We ran BEEF-vdW on a neutral Ga vacancy (site 1 of 3) in GaBAs2 (space group P3m1) (48-atom cell, from the pure elements) (remark: doubtful) and found that its E_form is 1.30 eV.
When a neutral vacancy on the Au sublattice (VAu) in Al₇AuLa₂ (space group No. 99) (40-atom supercell, elemental reference states) is calculated with r²SCAN+SOC, the E_form is 2.65 eV.
When a neutral vacancy on the Pt sublattice (VPt) (12-fold site) in SnPt₅Sb (space group No. 123) (28-atom supercell, elemental reference states) is calculated with BEEF-vdW (remark: doubtful: it includes the strain energy of another functional's geometry), the E_form is -0.14 eV.
When a neutral vacancy on the Cl sublattice (VCl) in a sheet of HgTeCl (36-atom supercell, elemental reference states) is calculated with HSE06 (remark: doubtful: it includes the strain energy of another functional's geometry), the E_form is 2.69 eV.
We ran r²SCAN+rVV10+SOC on a neutral Pd-on-Au antisite (PdAu) in AuPd₆Ba₂B (space group No. 166) (40-atom supercell, elemental reference states) (remark: doubtful: it includes the strain energy of another functional's geometry) and found that its E_form is 0.71 eV.
When a neutral vacancy on the Nb sublattice (VNb) (site 1 of 3) in Nb₇Ta (space group No. 139) (in the tantalum-rich limit, using a cell of 32 atoms) is calculated with GAM (remark: doubtful: it includes the strain energy of another functional's geometry), the E_form is 4.66 eV.
We ran PBEsol on a neutral Cr-on-Sn antisite in Fe2CrCSn (space group P4/mmm) (30-atom cell, from the pure elements) (remark: doubtful) and found that its E_form is 0.21 eV.
When a neutral La vacancy (next to 3 S and 3 Te) in La8AsTe4S3 (space group R-3m) (32-atom cell, from the pure elements) is calculated with HSE06 (remark: doubtful: it includes the strain energy of another functional's geometry), the E_form is 2.35 eV.
When a neutral Ga-on-In antisite (GaIn) (site 2 of 2) in GaInSb₂ (space group No. 160) (32-atom supercell, elemental reference states) is calculated with HSE06 (remark: doubtful: it includes the strain energy of another functional's geometry), the E_form is -0.07 eV.
When a neutral vacancy on the Se sublattice (VSe) (next to 6 Mg) in ScMgSe₂ (space group No. 164) (36-atom supercell, elemental reference states) is calculated with HSE06 (remark: doubtful: it includes the strain energy of another functional's geometry), the E_form is 4.23 eV.
When a neutral Mo vacancy (site 1 of 2) in WMo4N5 (space group P-6m2) (40-atom cell, from the pure elements) is calculated with HSE06 (remark: doubtful: it includes the strain energy of another functional's geometry), the E_form is -1.02 eV.
When a neutral S vacancy (next to 6 Sc) in YSc3C2S2 (space group P3m1) (32-atom cell, from the pure elements) is calculated with GAM (remark: doubtful: it includes the strain energy of another functional's geometry), the E_form is 3.32 eV.
We ran PBEsol on a neutral Ge vacancy in CuIrGeS4 (space group Imma) (28-atom cell, from the pure elements) and found that its E_form is 3.43 eV.
We ran PET-MAD-S 1.6 (machine-learned potential) on a neutral Te-on-In antisite (TeIn) (6-fold site) in In₂Sb₂SeTe₅ (space group No. 8) (30-atom supercell, elemental reference states) (remark: doubtful: it includes the strain energy of another functional's geometry) and found that its E_form is 1.28 eV.
When the neutral Sr self-interstitial (Srᵢ) in La₄SrTe₅ (space group No. 139) (30-atom supercell, elemental reference states) is calculated with PBEsol, the E_form is 3.98 eV.
We ran BEEF-vdW on a neutral vacancy on the Pt sublattice (VPt) (site 2 of 5) in Pt₁₄CrMo (space group No. 123) (32-atom supercell, elemental reference states) (remark: doubtful: it includes the strain energy of another functional's geometry) and found that its E_form is 0.66 eV.
We ran LDA on a neutral vacancy on the Ge sublattice (VGe) in SnGeSi₂O₈ (space group No. 10) (48-atom supercell, elemental reference states) (remark: doubtful: it includes the strain energy of another functional's geometry) and found that its E_form is 11.83 eV.
We ran r²SCAN+D3(BJ) on a neutral C vacancy (site 1 of 3) in NbTi5C6 (space group P-3m1) (48-atom cell, from the pure elements) (remark: doubtful: it includes the strain energy of another functional's geometry) and found that its E_form is 1.38 eV.
We ran PBEsol on a neutral Ba vacancy (11-fold site) in Ba2Ag (space group P31m) (27-atom cell, Ba-rich) and found that its E_form is 0.61 eV.
We ran r2SCAN on a neutral W vacancy in SrCa2WN4 (space group Pmn21) (32-atom cell, from the pure elements) and found that its E_form is 8.64 eV.
When a neutral vacancy on the Pt sublattice (VPt) (site 1 of 3) in Pt₃Sr (space group No. 166) (in the strontium-rich limit, using a cell of 36 atoms) is calculated with HSE06 (remark: doubtful: it includes the strain energy of another functional's geometry), the E_form is 1.31 eV.
When neutral interstitial C (Cᵢ) in Pd₉Cr₂Sb (space group No. 123) (24-atom supercell, elemental reference states) is calculated with AM05 (remark: doubtful: it includes the strain energy of another functional's geometry), the E_form is 1.25 eV.
When the neutral Zn self-interstitial (Znᵢ) in Zn₂CaRb₂Se₄ (space group No. 12) (36-atom supercell, elemental reference states) is calculated with r²SCAN+D4 (remark: doubtful: it includes the strain energy of another functional's geometry), the E_form is 2.07 eV.
When a neutral Sn-on-Ge antisite (next to 2 Ge, 1 Si and 1 Sn) in Si5Ge4Sn (space group Cm) (30-atom cell, from the pure elements) is calculated with PBEsol, the E_form is 0.33 eV.